- C on O's site near the interface of amorphous HfO2 on amorphous In3GaZn2O8, 2.5 Å into the amorphous In3GaZn2O8 from interface 1: TASK (remark: one site in one model; shallow levels aren't counted; includes a wider rearrangement of the stack; its depth differs with its charge) lowest-formation-energy charge state with the Fermi level at the valence band edge of amorphous In$_{3}$GaZn$_{2}$O$_{8}$ 6 e, stable charge state with the Fermi level at the conduction band minimum of a-In$_{3}$GaZn$_{2}$O$_{8}$ -2 e